Simulation summary

1. Ti (P63/mmc), open [1-100] step on the (0001) surface, 1 ML high, unreconstructed: RPBE on rescaled PBEsol geometries (remark: the same calculation in r2SCAN+rVV10 missed its lab check) β/βcp, with βcp the energy per length of the close-packed steps (A and B in turn) 1.23, isolated-step energy per unit length (extrapolated from terrace widths of 2.9 to 8.0 Å) 79.8 meV/Å
2. MoSi2, step along [001] on the (110) surface, C11b structure, unreconstructed, one layer high: GGA-PBEsol (remark: the same calculation in r2SCAN+rVV10 missed its lab check; not converged with the slab's thickness or the k-mesh) step energy ratio β/β_[1-10] (per unit length) 4.31